Relaxed structures from a DFT study of an ordered monolayer of the carboxylic acid C5H10O2 (R-COOH → RCOO* + ½ H2, R = butyl) on bare NiAl(110)

They can include metastable forms, forms that only their symmetry keeps from distorting, and reference structures, such as a clean host or a free molecule. Many lattices were held, and may come from another functional. Learned potentials proposed many of the starting structures, and made any amorphous part.

A slab (8 Al, 5 C, 9 H, 8 Ni and 2 O atoms), relaxed in rev-vdW-DF2 with the first 8 atoms held:
32
Lattice="-2.8575 4.0411 0 -2.8575 -4.0411 0 0 0 36" pbc="T T F"
Ni -2.857 -2.02 1
Al -4.286 0 1
Al -1.429 0 1
Ni -2.857 2.021 1
Al -1.429 -2.021 3.021
Ni -2.857 0 3.021
Ni 0 0 3.021
Al -1.429 2.021 3.021
Al -4.283 0.005 5.014
Al -1.431 0.004 5.012
Ni -2.856 2.025 5.04
Ni -2.859 -2.018 5.132
Ni -2.855 0.042 6.893
Ni -2.858 4.023 6.881
Al -4.293 -1.996 7.387
Al -1.421 -1.997 7.357
O -1.722 -2.117 9.23
O -3.982 -2.106 9.265
C -2.842 -2.258 9.832
H -3.692 0.529 11.215
C -2.832 -2.705 11.271
H -0.521 0.371 11.279
H -3.463 -2.01 11.855
C -4.3 1.17 11.879
H -3.782 2.147 11.896
H -4.859 -0.399 13.253
H -2.32 -0.243 13.264
C -4.343 0.579 13.288
H -2.101 -2.82 13.945
C -2.951 0.404 13.896
H -2.434 1.374 13.989
H -2.998 -0.046 14.9

A slab (8 Al, 5 C, 9 H, 8 Ni and 2 O atoms), relaxed in rev-vdW-DF2 with the first 8 atoms held:
32
Lattice="5.7149 0 0 0 4.0411 0 0 0 36" pbc="T T F"
Al 1.429 0 1
Al 4.286 0 1
Ni 0 2.021 1
Ni 2.857 2.021 1
Ni 0 0 3.021
Ni 2.857 0 3.021
Al 1.429 2.021 3.021
Al 4.286 2.021 3.021
Al 1.436 0.002 5.024
Al 4.279 0.002 5.002
Ni 2.86 2.02 5.055
Ni 5.71 2.022 5.094
Ni 2.891 0.009 6.906
Ni 5.687 0.002 6.853
Al 1.452 2.045 7.293
Al 4.278 2.03 7.4
O 1.17 2.011 9.156
O 4.639 1.814 9.289
C 0.092 1.752 9.803
H 1.177 0.63 11.163
C 0.295 1.291 11.222
H 4.401 3.893 11.205
H 3.207 1.953 11.714
H 0.634 2.163 11.812
C 4.855 0.568 11.912
C 3.767 1.451 12.522
H 5.303 4.014 12.728
H 2.305 3.903 12.907
H 4.246 2.245 13.116
C 2.815 0.682 13.438
H 2.039 1.345 13.856
H 3.36 0.234 14.286

A slab (8 Al, 5 C, 9 H, 8 Ni and 2 O atoms), relaxed in rev-vdW-DF2 with the first 8 atoms held:
32
Lattice="-2.8575 4.0411 0 -2.8575 -4.0411 0 0 0 36" pbc="T T F"
Ni -2.857 -2.02 1
Al -4.286 0 1
Al -1.429 0 1
Ni -2.857 2.021 1
Al -1.429 -2.021 3.021
Ni -2.857 0 3.021
Ni 0 0 3.021
Al -1.429 2.021 3.021
Al -4.288 0 5.012
Al -1.429 -0.002 5.015
Ni -2.857 2.02 5.045
Ni -2.859 -2.021 5.129
Ni -2.863 0.028 6.888
Ni -2.857 4.01 6.891
Al -4.283 2.017 7.382
Al -1.439 2.011 7.354
O -4.001 -1.986 9.225
O -1.739 -1.982 9.269
C -2.882 -1.936 9.845
C -2.93 -1.772 11.341
H -3.211 -0.716 11.523
H -2.068 1.476 11.527
H -1.915 -1.914 11.745
H -0.788 0.297 11.857
C -1.088 1.349 12.022
C -1.21 1.63 13.52
H -4.378 -1.36 13.666
H -3.207 0.797 13.791
H -3.073 -2.505 13.995
H -1.891 -0.351 14.126
C -2.197 0.703 14.225
H -2.269 0.932 15.299

A slab (20 Al, 10 C, 18 H, 20 Ni and 4 O atoms), relaxed in rev-vdW-DF2 with the first 20 atoms held:
72
Lattice="2.8575 8.0821 0 -5.7149 4.0411 0 0 0 36" pbc="T T F"
Ni -2.857 2.021 1
Ni 0 2.021 1
Al -4.286 4.041 1
Al -1.429 4.041 1
Al 1.429 4.041 1
Ni -2.857 6.062 1
Ni 0 6.062 1
Al -1.429 8.082 1
Al 1.429 8.082 1
Ni -2.858 10.103 1
Ni 0 0 3.021
Al -1.429 2.021 3.021
Ni -2.857 4.041 3.021
Ni 0 4.041 3.021
Al -4.286 6.062 3.021
Al -1.429 6.062 3.021
Al 1.429 6.062 3.021
Ni -2.857 8.082 3.021
Ni 0 8.082 3.021
Al -1.429 10.103 3.021
Ni 0.004 2.022 5.017
Al -4.287 4.04 5.024
Al -1.429 4.038 5.021
Al 1.422 4.04 5.025
Al -1.421 8.084 5.023
Al 1.427 8.084 5.022
Ni -0.005 10.099 5.012
Ni -2.859 6.054 5.125
Ni 0.002 6.062 5.088
Ni -2.855 10.11 5.118
Ni -2.871 3.999 6.901
Ni -0.007 4.025 6.921
Ni -5.706 4.064 6.9
Ni -2.853 8.091 6.877
Ni 0 8.104 6.923
Al -1.432 2.016 7.192
Al -1.414 6.072 7.313
Al 1.414 6.056 7.332
Al -4.303 6.064 7.399
Al -1.417 10.099 7.469
O -1.646 6.064 9.182
O 1.629 6.078 9.203
O -3.901 5.952 9.264
O -1.834 10.181 9.35
C -2.745 5.902 9.819
C -3.004 10.238 9.877
H -0.857 3.762 9.978
H -1.734 1.461 10.59
H -3.225 3.489 10.816
H 0.012 1.616 10.86
C -1.076 3.494 11.027
C -0.969 1.978 11.196
C -2.651 5.537 11.27
H -1.176 8.27 11.349
C -2.462 4.01 11.42
C -3.151 10.493 11.355
H 1.535 6.809 11.513
H -0.306 4.005 11.637
H -2.456 11.304 11.631
H -1.786 6.056 11.707
H -3.571 5.858 11.783
H -3.547 8.44 11.965
H -1.117 1.677 12.249
C -1.42 8.81 12.281
C -2.88 9.272 12.257
H -0.766 9.696 12.287
H -2.66 3.754 12.478
H -3.182 9.562 13.28
H -0.07 7.561 13.467
C -1.098 7.956 13.509
H -1.783 7.099 13.608
H -1.189 8.552 14.432

A slab (20 Al, 10 C, 18 H, 20 Ni and 4 O atoms), relaxed in rev-vdW-DF2 with the first 20 atoms held:
72
Lattice="-8.5724 8.0821 0 -2.8575 -4.0411 0 0 0 36" pbc="T T F"
Ni -2.857 -2.02 1
Al -4.286 0 1
Al -1.429 0 1
Ni -8.572 2.021 1
Ni -5.715 2.021 1
Ni -2.858 2.021 1
Al -10.001 4.041 1
Al -7.144 4.041 1
Al -4.286 4.041 1
Ni -8.572 6.062 1
Al -4.286 -2.021 3.021
Al -1.429 -2.021 3.021
Ni -5.715 0 3.021
Ni -2.857 0 3.021
Ni 0 0 3.021
Al -7.144 2.021 3.021
Al -4.286 2.021 3.021
Ni -8.572 4.041 3.021
Ni -5.715 4.041 3.021
Al -7.144 6.062 3.021
Ni -2.853 -2.002 5.037
Al -4.263 0.022 5.014
Al -1.445 0.011 5.023
Ni -2.831 2.045 5.004
Al -10.031 4.033 5.006
Al -7.143 0.013 5.073
Ni -8.571 2.013 5.12
Ni -5.722 2.04 5.122
Al -7.122 4.052 5.076
Ni -8.603 6.059 5.107
Ni -5.605 0.021 6.93
Ni -0.045 0.04 6.905
Ni -8.665 4.034 6.874
Ni -2.837 0.001 6.966
Al -4.194 2.023 7.13
Ni -5.682 4.039 7.059
Al -4.283 -2.009 7.207
Al -7.144 2.065 7.269
Al -7.211 6.081 7.28
Al -1.477 -2.02 7.387
O -5.477 3.949 9.041
O -7.223 1.866 9.119
O -7.452 6.057 9.172
O -9.711 6.023 9.26
C -7.747 0.829 9.677
C -8.56 6.044 9.818
C -7.608 0.742 11.174
C -8.505 6.075 11.32
H -6.523 0.69 11.387
H -5.103 2.674 11.457
H -6.555 3.662 11.548
H -7.932 1.717 11.58
H -8.985 3.988 11.626
H -7.452 6.015 11.631
H -8.889 7.064 11.634
H -10.387 5.069 11.661
C -5.491 3.633 11.843
C -9.337 4.974 11.986
C -5.356 3.688 13.366
C -9.24 5.042 13.511
H -4.285 3.662 13.638
H -5.733 4.662 13.729
H -5.702 1.576 13.776
H -8.178 4.976 13.812
H -9.589 6.035 13.849
H -7.167 2.578 13.853
H -9.69 2.949 13.925
H -11.109 4.019 13.972
C -6.09 2.56 14.084
C -10.037 3.953 14.22
H -5.982 2.636 15.177
H -9.941 4.029 15.314

A slab (20 Al, 10 C, 18 H, 20 Ni and 4 O atoms), relaxed in rev-vdW-DF2 with the first 20 atoms held:
72
Lattice="-8.5724 8.0821 0 -2.8575 -4.0411 0 0 0 36" pbc="T T F"
Ni -2.857 -2.02 1
Al -4.286 0 1
Al -1.429 0 1
Ni -8.572 2.021 1
Ni -5.715 2.021 1
Ni -2.858 2.021 1
Al -10.001 4.041 1
Al -7.144 4.041 1
Al -4.286 4.041 1
Ni -8.572 6.062 1
Al -4.286 -2.021 3.021
Al -1.429 -2.021 3.021
Ni -5.715 0 3.021
Ni -2.857 0 3.021
Ni 0 0 3.021
Al -7.144 2.021 3.021
Al -4.286 2.021 3.021
Ni -8.572 4.041 3.021
Ni -5.715 4.041 3.021
Al -7.144 6.062 3.021
Al -4.34 -0.02 4.982
Ni -5.729 2.003 5.033
Al -4.275 4.021 5.026
Al -9.982 4.057 5.024
Al -7.124 4.053 5.025
Ni -2.891 -2.035 5.119
Al -1.435 -0.019 5.09
Ni -8.53 2.023 5.118
Ni -2.868 1.98 5.062
Ni -8.545 6.096 5.088
Ni -3.069 -0.032 6.872
Ni -5.683 4.001 6.907
Ni -8.525 4.073 6.91
Ni -5.74 -0.023 6.97
Ni -11.308 4.048 6.97
Al -4.32 2.015 7.199
Al -9.983 6.067 7.202
Al -4.335 -2.056 7.345
Al -7.062 6.034 7.274
Al -7.105 2.022 7.433
O -0.85 -0.775 8.718
O -1.464 1.332 9.2
O -6.876 6.009 9.159
O -7.478 1.976 9.314
C -1.415 0.092 9.497
C -8.649 1.89 9.831
H -4.052 -0.158 9.978
H -1.998 -1.491 10.785
C -2.052 -0.391 10.769
C -3.502 0.097 10.901
H -3.514 1.198 10.973
H -6.195 -0.377 11.21
H -7.968 5.057 11.231
C -8.764 1.636 11.313
H -5.46 4.68 11.487
H -1.448 -0.017 11.618
H -7.748 6.739 11.705
H -8.102 2.349 11.837
C -7.335 5.723 11.846
H -4.151 -1.625 12.027
C -4.218 -0.523 12.099
C -5.684 -0.098 12.148
H -5.773 0.996 12.253
H -6.222 -0.566 12.989
H -3.704 -0.239 13.037
H -9.516 4.668 13.241
C -7.435 5.32 13.316
H -7.012 4.305 13.445
H -9.305 6.36 13.748
C -8.875 5.348 13.83
H -6.806 5.99 13.931
H -8.938 5.042 14.885
